Computed values

Sr3ZrFe2O9 (P4/mmm) by DFT (PBEsol) -> volume 12.1 Å^3/atom
monoclinic Zn₃NaKO₄ (No. 8), (001) biaxial strain, ε = +2.25% by MACE-MPA-0 (machine-learned potential) -> strain energy Es 4.078 meV atom⁻¹, average of the two in-plane principal stresses (tension taken as positive) 2.035 GPa
tetragonal InNiMg₅ (No. 123), (001) biaxial strain, ε = -0.75% by PET-OMat-S (machine-learned potential) -> volume 20.6 Å^3/atom
triclinic C₁₀H₄Cl₅NO₂S (No. 2), uniaxially strained by -2% along [001] by rev-vdW-DF2 -> theoretical band gap 2.00 eV
tetragonal MnCs₃O₄ (No. 121) by r2SCAN0 -> largest single-site spin moment (m_max) 1.884 μ_B
orthorhombic ordered K₂CuAs₀.₅Sb₀.₅ (No. 38), -3% axial strain along [100] at fixed cross-section by hybrid DFT (HSE06) -> nearest-neighbor distance averaged over all atoms 2.905 Å, shortest Sb–neighbor distance in the first coordination shell 2.518 Å, largest Sb–ligand distance in the first coordination shell 2.518 Å
SrB2O3F2 (P31m) by EV93 (remark: doubtful) -> harmonic average of the effective mass of holes over crystal directions 2.030 m0
tetragonal MoAg₂Te₄ (No. 121) by rev-vdW-DF2 -> volume 30.6 Å^3/atom